Computed values

With RPBE, we obtain for MnIrGe2 in No. 191 (remark: doubtful: it includes the strain energy of another functional's geometry) a formation energy of -0.03 eV/atom.
Calculations on a freestanding sheet of TlI in No. 63 (1-layer-thick film) with rev-vdW-DF2 yield a formation energy of -0.75 eV/atom.
Calculations on MnFe6 in No. 12 with MACE-MPA-0 (machine-learned potential) yield a formation energy of 0.09 eV/atom.
Calculations on CoNiSi2 in P21 with DFT-PBE (remark: doubtful: it includes the strain energy of another functional's geometry) yield a formation energy of -0.52 eV/atom.
With DFT-r2SCAN, we obtain for SnGe2Te3 in No. 8 (remark: doubtful: it includes the strain energy of another functional's geometry) a formation energy of -0.10 eV/atom.
With PET-OMat-S (machine-learned potential), we obtain for PtAg3 in Pm-3m a formation energy of -0.01 eV/atom.
With DFT-PBEsol, we obtain for W3MoSi8 in No. 71 a formation energy of -0.49 eV/atom.
With DFT-PBE, we obtain for GeSeS in No. 9 a formation energy of -0.30 eV/atom.